First-principles data

optB88-vdW//rev-vdW-DF2 gives O loss from HCO* to give CH* and O* on the Si-terminated (110) facet of Mo3Si already carrying 17.7 Si adatoms per nm² (in-plane cell area 1.35 nm²) (remark: not checked against measurements; the surface itself rearranges; an adsorbed state may be short-lived; the search may have missed a lower arrangement of the layer) a ΔE_rxn (species adsorbed separately) of -1.87 eV.
r2SCAN+rVV10//rev-vdW-DF2 predicts that SiF4* → SiF3* + F* on Si-terminated tetragonal WSi2(112) with 9.6 F/nm² preadsorbed (in-plane cell area 1.24 nm²) (remark: not checked against measurements; the surface itself rearranges; the layer rearranges into a higher form than its reference, and a lower one may exist; an adsorbed state may be short-lived; may include a further rebuilding of the surface) has a ΔE_rxn (species adsorbed separately) of 0.94 eV.